Simulation summary

Al adatom on Al₃Li(111) (L12 structure, Al/Li-terminated), top atoms shifted to the lowest form found in the cut's own cell by r2SCAN (remark: not checked against measurements; its lowest form is Al on Li's site plus Li adatom; this form of the face wouldn't be stable in equilibrium) => Vineyard attempt frequency (across [10-1]) 14 THz, magnitude of the saddle's imaginary frequency (across [10-1]) 2.6 THz
single gas-phase pair of neutral P and Mn atoms, lowest electronic state found, spin-unrestricted by scalar-relativistic r2SCAN => expectation value of S² (0.5 Å apart) 2.01, expectation value of S² (0.6 Å apart) 2.01, expectation value of S² (0.7 Å apart) 2.01, expectation value of S² (0.8 Å apart) 2.01, expectation value of S² (0.9 Å apart) 0.00, expectation value of S² (1 Å apart) 0.00
gaseous GeCl3(OEt), name: trichloro(ethoxy)germane by r2SCAN-D4//ωB97X-D3(BJ) (remark: not checked against measurements) => vertical ionization energy 10.39 eV, vertical electron affinity 0.25 eV, adiabatic electron affinity 1.75 eV, anion vertical detachment energy 3.29 eV
single Ta atom on unsupported 1H-phase WSe₂ monolayer with one W atom removed by HSE06+rVV10 on r2SCAN+rVV10 geometries (remark: the same calculation in r2SCAN+rVV10 missed its lab check) => binding energy (at its deepest site, against the free atom, positive if bound) 15.20 eV, energy relative to an adatom on the pristine sheet (at its deepest site) -13.35 eV
Cl-for-Ru substitution at the CSL interface of RuAl(110) and WC-type TaN(0001) (Ta-terminated), substituting on the most open Ru site, one solute atom per 1.51 nm², matched at 6:10 surface cells, rotated by 24.7°, TaN strained by 1.6% and -0.5% by r2SCAN (remark: not checked against measurements; an idealized interface, with no sites tried inside the TaN) => segregation energy from a substitutional site in bulk RuAl (negative if bound) -0.52 eV
heavily doped Si (Fd-3m) with Sb substituting for 0.781% of the host atoms (3.9×10²⁰ cm⁻³), periodic array of neutral dopants, at the undoped r2SCAN lattice, no spin-orbit coupling by HSE06 on r2SCAN geometries (remark: not checked against measurements) => Fermi level above the conduction band edge (undoped host with as many electrons in jellium) 0.167 eV
amorphous multicomponent oxide with In, Ga and Zn cations in a mole ratio of 5:1:6, O atom (bonded to 2 In and 1 Zn; 2.47 Å from the defect) at an O vacancy holding two H (charge +2; as one H on metal and a hydroxyl; the missing O was bonded to 3 In; nearest metals In at 2.0 Å, In at 2.3 Å, In at 2.6 Å, In at 2.9 Å and In at 3.3 Å) by r2SCAN (remark: not checked against measurements; a learned potential made the glass; without the cell's charged background, about 0.2 eV higher per unit of positive charge; with the core hole its sign may differ) => initial-state O 1s binding-energy shift (relative to its element's mean in the defect-free film) -0.23 eV, initial-state O 1s binding-energy shift (relative to the same atom without the defect) 0.24 eV
initially clean Ru(0001) after adsorption of 5.3 N atoms per nm², removal of one surface atom as Ru(g), 0.76 nm² cell by RPBE//r2SCAN+rVV10 (remark: not checked against measurements; an upper bound) => removal energy (at the easiest site found, with any ligands taken from the surface) 7.50 eV